Simulation summary

1. α-cristobalite SiO2(101) with 4.9 Q³ silanols/nm², Cl atom (in CH3AlClO3; bonded to Al; accepting an H bond from O) of the adsorbed product of the step O-AlMeCl* + O3 → O-AlCl(CH2-OOOH)* (earlier: AlMe2Cl monomer binds at O-H and loses Me as CH4), adsorbed at a surface density of 0.61 × 10¹⁴ per cm²: PBEsol ΔSCF on r2SCAN+rVV10 geometries (remark: its lab check passed, but had no case like this; the product may have lower forms) core-level Cl 2p3/2 binding energy (from the vacuum level of the adsorbate-free surface, calibrated to one measured line) 204.94 eV
2. (100)-oriented Si0.5Ge0.5 with a bare surface (tilted dimers, p(2×2) superstructure), Cl atom (bonded to Si of the surface) of reacted SiH2Cl2 (split into ClH2Si (on Ge) and Cl (on Si)), adsorbed at a surface density of 0.82 × 10¹⁴ per cm²: HSE06 ΔSCF on r2SCAN+rVV10 geometries (remark: its lab check passed, but had no case like this; one random arrangement of the alloy; other products may be lower) core-level Cl 2p3/2 binding energy (from the vacuum level of the adsorbate-free surface, calibrated to one measured line) 203.86 eV
3. fluorinated wurtzite ZnO(10-10) (F coverage 11.9 nm⁻²), Cl atom (bonded to 2 Zn of the surface) of reacted SiHCl3 (split into Cl2HSi (on O) and Cl (on Zn)), adsorbed at a surface density of 0.75 × 10¹⁴ per cm²: HSE06 ΔSCF on r2SCAN+rVV10 geometries (remark: its lab check passed, but had no case like this; the surface is metastable, as it has a lower form; other products may be lower) core-level Cl 2p3/2 binding energy (from the vacuum level of the adsorbate-free surface, calibrated to one measured line) 205.75 eV
4. amorphous HfO2 with 6.7 OH groups/nm², Cl atom (in Cl2Hf; bonded to Hf; accepting an H bond from O) of the adsorbed product of the step O-H* + O-HfCl3* → (O)2HfCl2* + HCl (earlier: HfCl4 binds at O-H and loses Cl as HCl), adsorbed at a surface density of 0.84 × 10¹⁴ per cm²: HSE06 ΔSCF on r2SCAN+rVV10 geometries (remark: its lab check passed, but had no case like this; one small patch, and a learned potential made the glass; the product may have lower forms) core-level Cl 2p3/2 binding energy (from the vacuum level of the adsorbate-free surface, calibrated to one measured line) 203.04 eV
5. bare GaAs (110) substrate, Cl atom (bonded to B; Cl-B 1.90 Å; one of 2 alike) of intact adsorbed BCl3, adsorbed at a surface density of 0.74 × 10¹⁴ per cm²: HSE06 ΔSCF on r2SCAN+rVV10 geometries (remark: its lab check passed, but had no case like this) core-level Cl 2p3/2 binding energy (from the vacuum level of the adsorbate-free surface, calibrated to one measured line) 204.24 eV
6. OH-terminated anatase TiO2(001) (4.7 terminal OH nm⁻²), Cl atom (bonded to Si, and to Ti of the surface; one of 2 alike) of intact adsorbed SiHCl3, adsorbed at a surface density of 0.78 × 10¹⁴ per cm²: PBEsol ΔSCF on r2SCAN+rVV10 geometries (remark: its lab check passed, but had no case like this; the real surface's full reconstruction is left out) core-level Cl 2p3/2 binding energy (from the vacuum level of the adsorbate-free surface, calibrated to one measured line) 204.57 eV
7. clean Pd(111), Cl atom (in Cl3Si; bonded to Si, and to Pd of the surface) of reacted SiCl4 (split into Cl3Si (on Pd) and Cl (on Pd)), adsorbed at a surface density of 0.95 × 10¹⁴ per cm²: PBEsol ΔSCF on r2SCAN+rVV10 geometries (remark: its lab check passed, but had no case like this; other products may be lower) core-level Cl 2p3/2 binding energy (from the Fermi level, calibrated to one measured line) 198.25 eV
8. hydroxyl-covered β-Ga2O3(010) slab with 5.8 terminal and 5.8 bridging OH per nm² of surface, Cl atom (in Cl3Zr; bonded to Zr; one of 2 alike) of the adsorbed product of the step O-H* + ZrCl4 → O-ZrCl3* + HCl, adsorbed at a surface density of 0.73 × 10¹⁴ per cm²: r2SCAN ΔSCF on r2SCAN+rVV10 geometries (remark: its lab check passed, but had no case like this; the product may have lower forms) core-level Cl 2p3/2 binding energy (from the vacuum level of the adsorbate-free surface, calibrated to one measured line) 203.28 eV
9. fluorinated bixbyite Y2O3(111) surface (3.1 bridging F/nm²), Cl atom (in ClMoO2; bonded to Mo) of reacted MoO2Cl2 (split into ClMoO2 (on O and Y) and Cl (on Y)), adsorbed at a surface density of 0.52 × 10¹⁴ per cm²: r2SCAN ΔSCF on r2SCAN+rVV10 geometries (remark: its lab check passed, but had no case like this; other products may be lower) core-level Cl 2p3/2 binding energy (from the vacuum level of the adsorbate-free surface, calibrated to one measured line) 204.84 eV
10. (2×2)-O_hcp/Ru(0001) at θ_O = 0.25, Cl atom (bonded to W; one of 2 alike) of intact adsorbed WOCl4, adsorbed at a surface density of 0.99 × 10¹⁴ per cm²: r2SCAN ΔSCF on r2SCAN+rVV10 geometries (remark: its lab check passed, but had no case like this; at best metastable, as a reacted form is lower) core-level Cl 2p3/2 binding energy (from the Fermi level, calibrated to one measured line) 197.93 eV
11. AlN(10-10), with one F on each top Al and one H on each top N, Cl atom (bonded to Al of the surface; accepting an H bond from N) of reacted BCl3 (split into BCl2F (with F from the slab, with no bond to the surface) and Cl (on Al)), adsorbed at a surface density of 1.08 × 10¹⁴ per cm²: HSE06 ΔSCF on r2SCAN+rVV10 geometries (remark: its lab check passed, but had no case like this; other products may be lower) core-level Cl 2p3/2 binding energy (from the vacuum level of the adsorbate-free surface, calibrated to one measured line) 205.12 eV
12. Mo(110), with half a layer of O in threefold hollows (2×1), Cl atom (in Cl4W; bonded to W, and to 2 Mo of the surface) of reacted WCl5 (split into Cl4W (on Mo and O) and Cl (on Mo)), coverage 0.89 per nm²: r2SCAN ΔSCF on r2SCAN+rVV10 geometries (remark: its lab check passed, but had no case like this; other products may be lower) core-level Cl 2p3/2 binding energy (from the Fermi level, calibrated to one measured line) 199.00 eV